Computed values

| crystal | symmetry | functional | remark | formation energy [eV/atom] |
|---|---|---|---|---|
| Li<sub>2</sub>BiNbO<sub>6</sub> | R3, No. 146 | revTPSS | doubtful: it includes the strain energy of another functional's geometry | -1.81 |